Simulation summary

## Co2P (Pnma), +2.4% (100) biaxial strain
DFT-PBEsol results
largest Co–ligand distance in the first coordination shell: 2.989 Å
lattice strain perpendicular to the (100) planes: -3.459 %

## RuCo3Si8 (C2/m), under an applied pressure of 1.5 GPa
DFT-PBEsol results
largest Co–ligand distance in the first coordination shell: 2.326 Å
volumetric strain: -0.739 %

## ordered K0.5Na0.5Co2Se2 (C2/m), +0.75% (001) biaxial strain
DFT-PBE results
largest Co–ligand distance in the first coordination shell: 2.362 Å
lattice strain perpendicular to the (001) planes: -0.508 %

## CoCuAl2 (Cmme)
DFT-PBE results
largest Co–ligand distance in the first coordination shell: 3.076 Å

## RuCo2NiSi8 (C2/m), +2% (100) biaxial strain
DFT (r2SCAN) results
largest Co–ligand distance in the first coordination shell: 2.368 Å
lattice strain perpendicular to the (100) planes: -1.651 %

## PdPtCo2O4 (C2/m), +1% (010) biaxial strain
DFT (LDA) results
largest Co–ligand distance in the first coordination shell: 1.884 Å
lattice strain perpendicular to the (010) planes: -0.839 %

## RuIrCo (Imm2), -1.6% uniaxial strain parallel to [001]
DFT-PBE results
largest Co–ligand distance in the first coordination shell: 2.678 Å
mean ε_trans: 0.390 %

## IrCo3 (Cmc2_1), +0.8% (001) biaxial strain
DFT-PBE results
largest Co–ligand distance in the first coordination shell: 2.628 Å
lattice strain perpendicular to the (001) planes: -0.539 %